Computed values

lithium cobalt chloride (Li$_{6}$CoCl$_{8}$) (Fm$\bar{3}$m) by DFT-PBE (remark: doubtful: the average over energy may be far from the value at the Fermi level itself, and can even change the other way) -> N(E) within ~0.4 eV of E$_{F}$ 0.260 states/eV per atom, spin polarization around the Fermi energy -96.68 %
Fe8CuNi3 (P-3m1) by DFT-PBEsol -> N(E) within ~0.4 eV of E$_{F}$ 1.143 states/eV per atom, spin polarization around the Fermi energy -29.12 %, largest local spin magnetic moment μ$_{spin}$ 2.429 μ_B
hafnium cobalt nickel germanide (HfCo$_{5}$NiGe$_{6}$) (Cmm2), under an applied pressure of 15 GPa by vdW-DF-cx -> N(E) within ~0.4 eV of E$_{F}$ 0.666 states/eV per atom, largest local spin magnetic moment μ$_{spin}$ 0.001 μ_B
Na$_{2}$SnCAsO$_{7}$ (P2$_{1}$/m) by DFT-PBEsol -> N(E) within ~0.4 eV of E$_{F}$ 0.151 states/eV per atom